DFT results

amorphous HfO2 bearing 6.7 fluorine atoms per square nanometer, surface Hf atom (bonded to 5 O and F, and to N of the adsorbate; 3.3 Å below the adsorbate-free surface's top heavy atom) beside intact adsorbed Hf(NMe2)4, coverage 0.84 per nm² by r2SCAN on r2SCAN+rVV10 geometries (remark: one small patch, and a learned potential made the glass; the surface is metastable, as it has a lower form) => Bader effective charge of hafnium in the ground state 2.64 e, Bader charge on core-ionised Hf, counting the hole's positive charge 2.77 e
hafnium(IV) silicate (space group I41/amd), vacant silicon site paired with phosphorus incorporated on the silicon sublattice (Va_Si–P_Si), charge -3 by r2SCAN => QTAIM charge of a single Hf atom 4.5 Å away from the defect centre 2.71 e, QTAIM charge of a single O atom 4.7 Å away from the defect centre -1.49 e